{"compound": "amorphous InGaZnO4 of low density (5.24 g/cm³)", "system": "O atom (bonded to 1 In, 1 Ga and 2 Zn; 3.19 Å from the defect) at an O vacancy (charge +2; the missing O was bonded to 1 In, 1 Ga and 1 Zn; nearest metals In at 2.5 Å, Zn at 2.7 Å, Ga at 2.8 Å, Zn at 3.0 Å and In at 3.1 Å)", "method": "DFT-r2SCAN", "remark": "not checked against measurements; a learned potential made the glass; without the cell's charged background, about 0.2 eV higher per unit of positive charge; with the core hole its sign may differ", "initial-state O 1s binding-energy shift (relative to its element's mean in the defect-free film) [eV]": 0.68, "initial-state O 1s binding-energy shift (relative to the same atom without the defect) [eV]": 0.00}
{"compound": "gas-phase reaction Be(OEt)2 → Be(OEt) + OEt", "method": "a collision-limit estimate on r²SCAN-D4//PBE0-D3(BJ)", "remark": "not checked against measurements", "log10 of an upper bound on the high-pressure rate constant in s⁻¹ (200 °C)": -33.0, "log10 of an upper bound on the high-pressure rate constant in s⁻¹ (300 °C)": -23.8, "log10 of an upper bound on the high-pressure rate constant in s⁻¹ (400 °C)": -17.3}
{"compound": "4H-SiC", "space_group": "No. 186", "system": "vanadium-on-Si substitution adjacent to interstitial H, 4H polytype, charge 0, Cs symmetry", "method": "HSE06 at r²SCAN's lattice", "bond length H-C (at the defect) [Å]": 1.110}
{"compound": "Al(NMe2)3 adsorbed on Si0.5Ge0.5(100)-(2×1), with one H on each dimer atom", "system": "coverage 0.82 per nm², intact", "method": "rev-vdW-DF2//r²SCAN+rVV10", "remark": "not checked against measurements; one random arrangement of the alloy; counts from the monomer, though the vapour can be largely dimers; at best metastable, as a reacted form is lower in r2SCAN+rVV10", "adsorption energy (negative if bound) [eV]": -0.61}
{"compound": "gas-phase reaction Pd(dmap)2 → Pd(dmap) + dmap", "system": "dmap: 1-dimethylamino-2-propoxo", "method": "a collision-limit estimate on ωB97M-V//PBE0-D3(BJ)", "remark": "not checked against measurements; unsure, as CCSD(T) disagrees", "log10 of an upper bound on the high-pressure rate constant in s⁻¹ (200 °C)": -20.7, "log10 of an upper bound on the high-pressure rate constant in s⁻¹ (300 °C)": -13.1, "log10 of an upper bound on the high-pressure rate constant in s⁻¹ (400 °C)": -7.8}
{"compound": "the reaction C2H5* → C2H4* + H* on Si-terminated TaSi2(10-12)", "method": "optB88-vdW//rev-vdW-DF2", "remark": "the same calculation in rev-vdW-DF2 missed its lab check", "activation barrier from the adsorbed reactant [eV]": 1.19}
{"compound": "anatase TiO2 with 7 Sn for Ti in 8 formula units", "system": "one quasi-random cell, stress-free, space group P-42m", "method": "r²SCAN+rVV10", "remark": "not checked against measurements", "mean bond length of Sn [Å]": 2.055, "effective coordination number of Sn": 6, "mean bond length of Ti [Å]": 1.978, "effective coordination number of Ti": 6}
{"compound": "gas-phase DEA channel CF₃CH=CF₂ + e⁻ → CF₂CHCF₂⁻ + F", "system": "parent molecule: 1,1,3,3,3-pentafluoropropene", "method": "r²SCAN-D4//ωB97X-D3(BJ)", "remark": "not checked against measurements", "thermochemical threshold energy at 0 K [eV]": 4.08}
{"compound": "amorphous HfO₂ bearing 6.7 OH groups per square nanometer", "system": "Cl atom (in Cl4MoO; bonded to Mo; one of 3 alike) of reacted MoOCl4 (split into Cl3MoO (on O) and Cl (on Hf)), coverage 0.84 per nm²", "method": "r²SCAN ΔSCF on r²SCAN+rVV10 geometries", "remark": "not checked against measurements; one small patch, and a learned potential made the glass; other products may be lower", "initial-state part of the Cl 2p3/2 shift (relative to Cl bonded to Mo in gaseous MoOCl4) [eV]": -1.88}
{"compound": "pristine TiN(100)", "system": "reaction EtOH → C2H5O* + H* (by C-H scission, with the H going to the surface's N; EtOH = ethanol), 1.16 nm² cell, gas at 10 Pa", "method": "transition-state theory on rev-vdW-DF2//r²SCAN+rVV10", "remark": "this method missed its lab check on sticking probabilities; the product can fall back, so it assumes a further step that takes 1 s; with estimated vibrations", "log10 of the net rate per site in s⁻¹, ignoring competing reactions (150 °C)": -16.9, "log10 of the net rate per site in s⁻¹, ignoring competing reactions (250 °C)": -16.1, "log10 of the net rate per site in s⁻¹, ignoring competing reactions (350 °C)": -15.5, "log10 of the net rate per site in s⁻¹, ignoring competing reactions (450 °C)": -15.0}
{"compound": "orthorhombic hafnium silicide HfSi", "space_group": "No. 62", "system": "Si on Hf's site paired with one Hf vacancy", "method": "DFT-r2SCAN", "remark": "not checked against measurements", "binding energy (positive if they attract) (Hf vacancy and Si on Hf's site) [eV]": 0.24}
{"compound": "amorphous SiO2 with 4.1 OH per nm²", "system": "reaction O-H* + HfCp(NMe2)3 → O-Hf(C5H5)(NMe2)2* + HNMe2 (HfCp(NMe2)3 = (cyclopentadienyl)tris(dimethylamido)hafnium) at a full inhibitor layer of trimethoxy(phenyl)silane (bound by SiPh(OMe)3 + H* → SiC8H11O2* + CH4O; 2.1 per nm²), less one molecule per cell,, 1.45 nm² cell, gas at 10 Pa", "method": "transition-state theory on r²SCAN+rVV10", "remark": "not checked against measurements; one patch of a glass that a learned potential made; the reference layer relaxed to a lower form; the slab has a lower form; with estimated vibrations", "Arrhenius activation energy of the reaction from the adsorbed state (250 °C) [eV]": 0.19, "log10 of the prefactor of the reaction from the adsorbed state in s⁻¹ (250 °C)": 12.0, "log10 of the rate constant of the reaction from the adsorbed state in s⁻¹ (250 °C)": 10.2, "log10 of the reverse rate constant in s⁻¹ (250 °C)": 7.5, "log10 of the reaction probability per collision (250 °C)": -0.1}